Crystal; Symmetry; Functional; ΔHf [eV per atom]
Sc3Co2Ge3; Cmcm, #63; GGA-PBEsol; -0.81
ZnGeAsP; I212121, #24; HSEsol; -0.24